DFT-r2SCAN run on Bi2In3O8 [C2/m] finished: net magnetization = 0.044 T, spin polarisation P(EF) = -18 %
DFT-r2SCAN run on Ce2OS2 [Pnma] finished: net magnetization = 0.21 T
DFT-r2SCAN run on MgRuZn2 [P4/mmm] finished: net magnetization = 0.096 T, spin polarisation P(EF) = -27 %
DFT-r2SCAN run on CeEuV2O8 [I-4m2] finished: net magnetization = 0.47 T, spin polarisation P(EF) = 100 %
DFT-r2SCAN run on Y4ZnSb [F-43m] finished: net magnetization = 0.086 T, spin polarisation P(EF) = 12 %
DFT-r2SCAN run on EuNH [Pnma] finished: net magnetization = 2.12 T, spin polarisation P(EF) = 84 %
DFT-r2SCAN run on Ni2IrSi [Fmmm] finished: net magnetization = 0.22 T, spin polarisation P(EF) = -10 %
DFT-r2SCAN run on CePa9O20 [P-1] finished: net magnetization = 0.20 T, spin polarisation P(EF) = 88 %
r2SCAN+U run on RbNiCr2O8 [P-3] finished: net magnetization = 0.067 T
DFT-r2SCAN run on AcAmZr2O7 [Imma] finished: net magnetization = 0.44 T
r2SCAN+rVV10 run on Cs3CuCd2Cl9 [P-3m1] finished: net magnetization = 0.029 T, spin polarisation P(EF) = -100 %
r2SCAN+U run on Fr4Np3Si4O17 [C2/m] finished: net magnetization = 0.069 T